Formula  Space group  Case  Method  Remark  CBM effective mass [m_0]
trigonal MgAs2O6  P-31m, #162  -  SCAN+rVV10  -  0.38
monoclinic ordered GaP0.2As0.6Sb0.2  Cm, #8  -  DFT (r2SCAN)  -  0.06
rhombohedral Y2CBr2  R-3m, #166  freestanding sheet, 2-layer stack  LDA (VWN)  -  0.32
triclinic Sc2AsPS8  P1, #1  -  r²SCAN+D3(BJ)  -  0.88
BaGaF5  C2/c  -  DFT (PBEsol)  -  0.60
orthorhombic ordered Ba0.5Sr1.5MgS2Br2  Amm2, #38  -  AM05  -  0.52
monoclinic CaSn2Br6  C2/m, #12  freestanding sheet, 3-layer stack  r²SCAN-L  -  0.47
monoclinic Mg2ZnV2O8  C2/m, #12  -  SOGGA11  doubtful  5.11
triclinic AgAu3Hg2O8  P-1, #2  -  optB88-vdW  -  1.40
Cs2Mg2Zn6As3P3  C2  -  r²SCAN-L  -  0.25
trigonal KCaSbI6  P312, #149  -  DFT (r2SCAN)  -  1.12
tetragonal GeS2  P42/nmc, #137  -  rev-vdW-DF2  -  0.21
rhombohedral CuBiSeTe  R-3m, #166  -  TM  -  0.09
rhombohedral PtS2  R-3m, #166  freestanding sheet, 1-layer-thick film  r²SCAN+D3(BJ)  -  0.39
monoclinic ordered Cd0.75Hg0.25Se  Cm, #8  -  DFT (r2SCAN)  -  0.05
monoclinic BaSbO3  C2/m, #12  -  rSCAN  doubtful  0.27
monoclinic ordered CaBiO2I0.25Br0.75  Cm, #8  -  DFT (PBEsol)  -  0.63
cubic NaSr2O6At  Fm-3m, #225  -  hybrid DFT (HSE06)  -  0.46
orthorhombic ordered Si0.75Ge0.25C  Amm2, #38  -  hybrid DFT (HSE06)  -  0.35
monoclinic Ba7PbSi4O16  Pm, #6  -  DFT (r2SCAN)  doubtful  6.21
ZrS2  R-3m  sheet, 3 layers  r²SCAN+D3(BJ)-ATM  -  0.50
SrTeO4  C2/c  -  N12  -  0.47
tetragonal BeAg2SnS4  I-42m, #121  -  HISS  -  0.25
tetragonal CuAlTeS  P-4, #81  -  DFT (r2SCAN)  -  0.20